DFT results

C2N2Te4 in P21/c; PET-MAD-S 1.6+D3(BJ) (machine-learned potential); mean atomic volume: 29.1 Å³/atom
RuTa5 in C2/m, no. 12, ε_biax = -1.5% in the (001) plane, all other strains zero; WC; density of states within about 0.2 eV of the Fermi energy: 0.676 states/eV per atom